Calculated properties

Crystal; Space group; Functional; Volume [A^3/atom]
SrH₂PbO₂BrCl; Cm, No. 8; PBEsol+D3(BJ); 17.3